At the PBE+D3(BJ) level, the (11-20) facet of Cd5S3Se2 [R3m] (thickness t = 8.5 Å) shows an electron affinity of 4.09 eV.

According to LDA, the (1 1 0) facet of zinc-blende AlP (thickness t = 9.7 Å) has an electron affinity of 4.84 eV.

At the RPBE level, the (11-20) facet of InAlAsBi [R3m] (thickness t = 11.2 Å) shows an electron affinity of 3.79 eV.

At the PBE+D3(BJ) level, the (1 0 0) facet of Cu2GaBS4 [I-4] (thickness t = 7.6 Å) shows an electron affinity of 4.13 eV.

At the GGA-PBEsol level, a sheet of SnSSe (remark: doubtful) shows an electron affinity of 5.17 eV.

According to optB86b-vdW, a nanosheet of MoWS4 has an electron affinity of 4.28 eV.

According to rev-vdW-DF2, a sheet of HfZrTiSe6 [R3] (1 layer) has an electron affinity of 5.45 eV.

According to PBE0@PBE, the (0 1 0) facet of GeSi2N4 [P2_1/m] (thickness t = 7.4 Å) has an electron affinity of 4.10 eV.

According to RPBE, the (0 0 1) facet of reidite (ZrSiO4) (thickness t = 5.3 Å) has an electron affinity of 3.34 eV.

At the GGA-PBEsol level, the (010) surface of AuGaO3 [Cc] (18.8 Å film) shows an electron affinity of 4.98 eV.

According to HSE06, the (001) surface of wolframite-type ScNbO4 [P2/c] (10.1 Å film) has an electron affinity of 3.19 eV.

According to rSCAN, a nanosheet of GeSSe (remark: doubtful) has an electron affinity of 5.52 eV.